rev-vdW-DF2 run on ordered Ba0.75Sr0.25(11-20) in P-6m2, no. 187, 8.6 Å slab finished: calculated band-gap energy = 0.00 eV
HSE run on Ga2Ir2LaSr(11-20) in P-3m1, no. 164, 8.6 Å slab finished: calculated band-gap energy = 0.00 eV
GW (G0W0@r²SCAN) run on Ca2Pb3As3O12Cl in P63/m finished: calculated band-gap energy = 5.22 eV
HSE run on CaGe3, (101)-oriented film, slab thickness of about 13 Å finished: calculated band-gap energy = 0.00 eV
HSE run on Al2Co3Mg, (110)-oriented film, around 8 angstroms thick, outermost aluminum swapped out for gallium finished: calculated band-gap energy = 0.00 eV
HSE run on AgNiPt2(11-20) in R-3m, no. 166, 8.2 Å slab finished: calculated band-gap energy = 0.00 eV
HSE run on InMo4GeC2(11-20) in P-6m2, no. 187, 7.8 Å slab finished: calculated band-gap energy = 0.00 eV
HSE run on Zn2Ag8Sc(1 1 0) in C2/m, no. 12, 11.9 Å slab finished: calculated band-gap energy = 0.00 eV